compound & case & functional & remark & result \\
\hline
low-density non-crystalline InGaZnO$_{4}$ (mass density 5.53 g/cm³) & Zn atom (bonded to 4 O; 3.66 Å from the defect) at interstitial H (charge -1; as H on metal; nearest metals In at 1.7 Å, Ga at 2.9 Å, In at 2.9 Å, Ga at 3.4 Å and Ga at 3.5 Å) & r2SCAN meta-GGA & not checked against measurements; a learned potential made the glass; usually not the lowest form at this charge; includes a lasting rearrangement of the glass; without the cell's charged background, about 0.2 eV higher per unit of positive charge; with the core hole its sign may differ & Zn 1s XPS binding energy shift (initial-state approximation) referenced to the mean of all Zn sites in the defect-free film -0.24 eV; ΔE$_{B}$(Zn 1s, initial state) with respect to the same site in the defect-free cell -0.47 eV \\
body-centered cubic Mo & Al-vacancy complex (Al$_\text{Mo}$–v$_\text{Mo}$), in the lowest form on its migration path & r2SCAN meta-GGA & a rival form or path lies close; the same calculation in PBEsol missed its lab check & minimum principal component of the elastic dipole tensor (positive = expansive) -12.2 eV; middle principal value of the elastic dipole tensor P$_{ij}$ (positive = expands the crystal) -10.7 eV; largest eigenvalue of the defect force-dipole tensor (positive when the defect expands the lattice) -10.7 eV \\
Si(100)-(2×1), with one NH2 and one H on each dimer, and every NH2 on the same side of the row & surface N atom (bonded to 2 H, and to C of the adsorbate; donating an H bond to N; 0.9 Å above the adsorbate-free surface's top heavy atom) beside reacted CO (turned into CH2NO (with NH2 from the slab, on Si)), coverage 0.85 per nm² & r2SCAN ΔSCF on r2SCAN+rVV10 geometries & other products may be lower & N 1s XPS binding energy referred to the vacuum level of the surface before adsorption and calibrated to a single measured peak 403.54 eV \\
gas-phase reaction AlCl3(AsH3) → AlCl3 + AsH3 & - & a collision-limit estimate on r2SCAN-D4//PBE0-D3(BJ) & not checked against measurements & log10 of the upper limit to the high-pressure-limit rate constant (s⁻¹) at 200 °C 10.3; log10 of the upper limit to the high-pressure-limit rate constant (s⁻¹) at 300 °C 11.5; log10 of the upper limit to the high-pressure-limit rate constant (s⁻¹) at 400 °C 12.3 \\
NH$_{3}$-covered Ni/Si-terminated NiSi(010) (b < a < c setting) & 1.16 nm² cell & harmonic free energies on r2SCAN+rVV10//rev-vdW-DF2 & not checked against measurements; rough, and ignores reactions & equilibrium surface coverage at 200 °C under 10 Pa of NH$_{3}$ 0.9 per nm²; equilibrium surface coverage at 300 °C under 10 Pa of NH$_{3}$ 0.0 per nm²; equilibrium surface coverage at 400 °C under 10 Pa of NH$_{3}$ 0.0 per nm² \\
Ir(111) surface with a 1/4 ML (2×2) oxygen overlayer in fcc hollow sites & Zn atom (in CH3Zn; bonded to C, and to 3 Ir of the surface) of reacted ZnMe2 (split into CH3Zn (on Ir) and CH3 (on Ir)), coverage 0.98 per nm² & r2SCAN ΔSCF on r2SCAN+rVV10 geometries & its lab check passed, but had no case like this; its calibration, in a metal, may not carry over; other products may be lower & Zn 2p3/2 XPS peak position on a Fermi-referenced binding-energy scale calibrated with one measured line 1020.88 eV \\
O-site vacancy in 1:5 Ga:Zn amorphous oxide (cation atomic ratio) & 150-atom sample no. 4, Fermi level at the conduction band minimum, against ½O2 & HSE06 hybrid DFT & a learned potential made the glass; not checked against measurements & min. E$_{f}$ over sites (charge state +2) 3.09 eV; min. E$_{f}$ over sites (charge state 0) 2.86 eV \\
freestanding (101)-oriented HfO$_{2}$ thin film 10 cation layers thick, cut from the ferroelectric orthorhombic Pca2_1 phase & polar axis c, bare & r2SCAN+rVV10 & not checked against measurements; it may have no barrier to the lower form; only metastable & normalised mid-film polar displacement δ/δ$_{bulk}$ along the bulk displacement direction 61 %; magnitude of the in-plane cation off-centering relative to the anions at the slab center 0.184 Å; relative cation–anion displacement at the centre of the film (positive for cations shifted towards the positive surface) 0.065 Å \\
gas-phase reaction Al(iPr)3 → Al(iPr)2 + iPr & - & a collision-limit estimate on ωB97M(2)//PBE0-D3(BJ) & not checked against measurements & log10 of the upper limit to the high-pressure-limit rate constant (s⁻¹) at 200 °C -13.5; log10 of the upper limit to the high-pressure-limit rate constant (s⁻¹) at 300 °C -7.7; log10 of the upper limit to the high-pressure-limit rate constant (s⁻¹) at 400 °C -3.6 \\
the gas-phase dissociative electron attachment e⁻ + Htfac → CH3C(O)CHC(CF2)OH + F⁻ & parent molecule: trifluoroacetylacetone (enol) & PBE0-D3(BJ)//ωB97X-D3(BJ) & not checked against measurements & thermodynamic energy threshold E$_{thr}$ at 0 K 1.47 eV \\
Si–O bond cleavage in Si(OSiH$_{3}$)$_{3}$-OH (SiO$_{2}$ cluster model) by HF with acetic acid in aqueous solution & 3 further explicit waters, etchant at 1 mol/L, its parts already together, associative path & LC-ωPBE-D3(BJ)/SMD//B3LYP-D4 & this method missed its lab check; in ωB97M-V/SMD it lies below a neighboring minimum, so is no barrier from that side & Gibbs free energy change from the isolated reactants to the second transition state (hydrogen transfer) at 25 °C 38.8 kJ mol⁻¹ \\
gaseous HfH2Cl & name: chlorodihydridohafnium & ωB97M-V//ωB97X-D3(BJ) & - & ΔE$_{relax}$ (cation, neutral geometry → cation geometry) -0.53 eV \\